DFT results

Task: estimate the r²SCAN result for Pb substituting for Sc (site 1 of 2) in Sc3InO6 in R-3 (1 in 12).
Answer: substitution energy E_sub 8.23 eV

Q: What does HISS give for the Si1 W1(110) surface in P4/nmm (11.2 Å thin film)?
A: The theoretical bandgap is 0.00 eV.

Q: What does PBEsol give for a neutral Co-on-Ni antisite in Co2PtNiAl4 in R-3m (32-atom cell, from the pure elements)?
A: The ΔE_f is -0.04 eV.

Q: What does HSE06 give for Al1 Co4 Ga2 Mn1 in P4/mmm?
A: The total magnetic moment per atom is 0.96 μ_B/atom.

Q: What does PBEsol give for a neutral v_Mg center in Ir1 Mg3 Pt2 Y3 in P31m (27-site supercell, all Δμ = 0 relative to the elemental phases)?
A: The ΔE_f is 1.79 eV.

Q: What does HSE06 give for Re substituting for Te (site 1 of 3) in α-As2Te3 in C2/m (1 in 18) (remark: doubtful: it includes the strain energy of another functional's geometry)?
A: The substitution energy E_sub is 3.06 eV.

Task: estimate the PBEsol result for Sr2Cu4Ga3Sn in P-4m2.
Answer: heat of formation -0.31 eV atom⁻¹

Task: estimate the PBEsol result for the ordered InTe0.5S0.5(110) surface in Pmn21 (15.6 Å thin film).
Answer: valence band maximum below the vacuum level 4.99 eV

Q: What does HISS give for a Mn_Cu center (site 2 of 2) in Cu2 Te1 Y2 in P-6m2 (12.5% Mn-doped)?
A: The density of states within about 0.4 eV of the Fermi energy is 0.443 states/eV per atom, the spin polarization near the Fermi level is -18.60 % and the maximum site-projected spin moment is 4.409 μ_B.

Task: estimate the MACE-MPA-0 (machine-learned potential) result for FeIr2 in C2/m (remark: not the ground state).
Answer: heat of formation -0.04 eV atom⁻¹

Task: estimate the r2SCAN+D3(BJ)-ATM+SOC result for the Ir1 La1 Zn1(11-20) surface in P-6m2 (10.8 Å thin film).
Answer: workfunction 3.36 eV

Task: estimate the PBEsol result for the In2 Ni2 Sr1(110) surface in C2/m (11.4 Å thin film).
Answer: workfunction 4.05 eV